crystal, space group, functional, bulk modulus [GPa]
Hf6Ga2C, P4/mmm, PBEsol, 135
triclinic RuSZr6, P-1, MACE-MPA-0 (machine-learned potential), 116